First-principles data

| crystal | method | shortest interatomic distance across the interface [Å] | dipole potential step across the interface [eV] |
|---|---|---|---|
| orthorhombic Fe3C(110)/trigonal CaMg2As2(10-11) stack | r2SCAN+rVV10 | 2.33 | 1.50 |